Calculated properties

1. potassium aluminum molybdate (KAlMo2O8) in P-3m1: GGA-PBE heat of formation -2.32 eV/atom
2. ordered Na0.5Li0.5Se0.75S0.25 in P3m1: GGA-PBE electron band mass 0.27 mₑ
3. LaPt4In in F-43m, neutral Pt vacancy (V_Pt), relative to the pure elements, supercell of 24 atoms: GGA-PBE (remark: doubtful: it includes the strain energy of another functional's geometry) energy of formation 1.50 eV
4. NaLiSiH6 (110) surface in F-43m, 5.0 Å thick layer: PBE+D3(BJ) calculated smallest valence-to-conduction band gap at the same k-point 2.337 eV
5. ordered Al0.5Ga0.5As in P3m1: PBE+D3(BJ) volume 22.8 A^3/atom
6. ZrMo3Te8 in Pm, In substituting for Mo (site 2 of 3), 1 in 6: optB88-vdW density of states N(E) averaged over approximately EF ± 0.4 eV 0.632 states/eV per atom
7. Hg2AsI in R3m, (11-20) surface, 6.7 Å film: GGA-PBEsol ionization potential (IP) 5.51 eV
8. MoReS4 in C2/m, sheet, 2-layer slab: r²SCAN+rVV10 workfunction 4.54 eV
9. CaZnO2 (11-20) surface in R-3m, 8.0 Å thick layer: BLYP+D3 electron affinity 1.80 eV
10. AuCuSn2 (10-10) surface in P-3m1, 7.5 Å thick layer: rev-vdW-DF2 (remark: doubtful: it includes the strain energy of another functional's geometry) surface energy 0.84 J/m2
11. FeCo2NiB2 in Fmm2: GGA-PBEsol density of states N(E) averaged over approximately EF ± 0.2 eV 1.017 states/eV per atom, spin polarisation of the electronic states near the Fermi level -51.37 %, highest spin moment of any atom 1.914 Bohr magnetons
12. BN in P-6m2, sheet, 4 layers: DFT-LDA cleavage energy Ecl 0.19 J/m2
13. AlCu, (11-20) film, thickness ≈ 8 Å, Sn substituted for the outermost Al: GGA-PBEsol workfunction 4.50 eV
14. ordered W0.5Mo0.5Se2 in C2/m, neutral Mo-on-W antisite defect (Mo_W), relative to the pure elements, supercell of 24 atoms: rev-vdW-DF2 energy of formation -0.39 eV
15. HfTi2N3 in I4/mmm: GGA-PBE density of states N(E) averaged over approximately EF ± 0.2 eV 0.367 states/eV per atom
16. Ba3SrTa2O9 in P-3m1, neutral O vacancy (V_O) (6-fold site), simulation box of 30 atoms: DFT-LDA average outward movement of the atoms coordinating the defect site 0.025 Å, maximum atomic displacement in the host lattice 0.179 Å